Calculated properties

A gallium substitutional on silicon (Ga_Si) (next to 6 Ti and 3 Zr) in trigonal SiTiZr in P31m (on 1 of 9 sublattice sites) was studied in DFT (r2SCAN), where its substitutional energy equals 1.22 eV.
Within MACE-MPA-0 (machine-learned potential), a zinc substitutional on cadmium (Zn_Cd) in rhombohedral ordered Mg0.25Cd0.25Hg0.5Te in R3m (on 1 of 4 sublattice sites) is found to have a substitutional energy of 0.08 eV.
Within hybrid DFT (HSE06), an indium substitutional on copper (In_Cu) (site 2 of 2) in famatinite Cu3S4Sb (on 1 of 12 sublattice sites) (remark: doubtful: it includes the strain energy of another functional's geometry) is found to have a substitutional energy of 0.86 eV.
Within DFT (r2SCAN), a phosphorus substitutional on antimony (P_Sb) (4-fold site) in trigonal Ba3Cu2Mg2Sb4 in P-3m1 (on 1 of 16 sublattice sites) is found to have a substitutional energy of -0.29 eV.
Within PET-OMat-S (machine-learned potential), an antimony substitutional on selenium (Sb_Se) (site 4 of 4) in trigonal S2Se4Zr3 in P3m1 (on 1 of 16 sublattice sites) (remark: doubtful: it includes the strain energy of another functional's geometry) is found to have a substitutional energy of 2.34 eV.
Within DFT (PBEsol), In substituting for Ti in a sheet of TiPtSe4 (1 in 6) is found to have a substitutional energy of 3.06 eV.
A zinc substitutional on silicon (Zn_Si) in tetragonal ordered LaNiGe0.5Si0.5 in P4mm (on 1 of 4 sublattice sites) was studied in rev-vdW-DF2 (remark: doubtful: it includes the strain energy of another functional's geometry), where its substitutional energy equals 1.00 eV.
Within DFT (r2SCAN), an arsenic substitutional on titanium (As_Ti) in O2Ti-II in Pbcn (on 1 of 8 sublattice sites) is found to have a substitutional energy of 7.18 eV.
Within SevenNet-0 (machine-learned potential), Ag substituting for Cu in ZrCuGe2 in P4/nmm (1 in 8) is found to have a substitutional energy of 0.37 eV.
Within DFT (r2SCAN), a tin substitutional on antimony (Sn_Sb) in orthorhombic Au3Sb2 in Ibam (on 1 of 12 sublattice sites) is found to have a substitutional energy of -0.28 eV.
Ru substituting for In in InTe in Fm-3m (1 in 16) was studied in AM05 (remark: doubtful: it includes the strain energy of another functional's geometry), where its substitutional energy equals 1.09 eV.
Se substituting for Cd in chalcopyrite CdSnAs2 in I-42d (1 in 8) was studied in DFT (r2SCAN) (remark: doubtful), where its substitutional energy equals 1.89 eV.